DFT results

Q: What does RPBE//rev-vdW-DF2 give for the reaction of adsorbed cyclo[CCCH2CH2CCCH2CH] with adsorbed O to adsorbed cyclo[CCCH2CHCCCHCH2] and OH on Rh(211)?
A: The E_act vs. separately adsorbed reactants is 1.53 eV.

Task: estimate the HSE06 result for an O vacancy with added Cl near the interface of orthorhombic Hf0.5Zr0.5O2(100) on amorphous SiO2 (0.3 Å from interface 1, on the orthorhombic Hf0.5Zr0.5O2 side) (remark: one site in one model; includes a wider rearrangement of the stack; not checked against measurements).
Answer: passivation reaction energy (negative if exothermic) exchanging atoms with Cl2 molecules (Fermi level at mid-gap of orthorhombic Hf0.5Zr0.5O2) -0.69 eV and passivation reaction energy (negative if exothermic) from HCl, releasing 1/2 H2 (Fermi level at mid-gap of orthorhombic Hf0.5Zr0.5O2) 0.29 eV

Task: estimate the r²SCAN result for Mg_{Ti} in anatase (titania).
Answer: unpaired-spin count for q = +2 0.0, unpaired-spin count for q = +1 1, unpaired-spin count for q = 0 0.0 and unpaired-spin count for q = -2 0.0

Task: estimate the HSE06 (relaxed in HSE06) result for nitrogen incorporated in place of oxygen in an amorphous oxide of In, Ga and Zn in the atomic ratio 1:1:2 (parent site O, CN = 4: Ga (1.83 Å), Zn (1.95, 1.97, 2.05 Å)) (remark: a learned potential made the glass; not checked against measurements, and a related check on crystals missed; the RPA puts such levels lower in energy; one site in one model).
Answer: transition level (-/+) below E_c 1.43 eV